First-principles data

When a hydrogen interstitial defect (H(i)) in monoclinic Fe4Mn6Ge5Si (space group Cm, no. 8) is calculated with r²SCAN, the binding energy of a single interstitial H atom is -0.22 eV, the lattice volume expansion due to a single hydrogen interstitial is 2.4 Å^3, the net spin moment change of the simulation cell after inserting one hydrogen atom is 1.78 μB and the decrease in total magnetic moment on adding one H atom is -1.78 μB.
We ran r²SCAN on the (321) surface of tetragonal MoZr4Ge3 (space group I4/mcm, no. 140) and found that its work function is 3.87 eV.
We ran DD-r2SCANH with spin-orbit coupling on cubic ordered Mg0.25Zn0.75Te (space group P-43m, no. 215) and found that its smallest vertical gap relative to the band gap Eg, both from DD-r2SCANH is 0.00 eV.
We ran r²SCAN on the (110) surface of tetragonal AlCuBPN4 (space group I-4, no. 82) (remark: may be polar) and found that its E_surf is 2.22 J m⁻².
We ran r2SCAN+rVV10 on the (010) surface of monoclinic P2O3 (phosphorus(III) oxide) (space group P21, no. 4) (remark: may be polar) and found that its E_surf is 0.87 J m⁻².
We ran HSE06 with spin-orbit coupling where it matters, at 300 K on monoclinic HgMoO4 (mercuric molybdate) (space group C2/c, no. 15) (carriers: holes) and found that its hole density-of-states effective mass (HSE06) is 2.61 m₀.
When monoclinic Al9O14 (space group C2/m, no. 12) is calculated with r²SCAN, the crystallographic density Dx is 3.48 g/cm^3, the signed distance to the hull of all other phases (positive above) is 69 meV/atom, the crystal binding energy relative to isolated atoms is 6.30 eV atom⁻¹ and the total density of states (TDOS) at EF is 0.19 per eV per atom.
In experiments on As2Se3 (amorphous, glass), the density is 4.69 g/cm³. We ran r2SCAN+D4 on monoclinic As2Se3 (diarsenic triselenide) (space group C2/m, no. 12) and found that its crystallographic density Dx is 5.27 g/cm^3 and its signed distance to the hull of all other phases (positive above) is 19 meV/atom.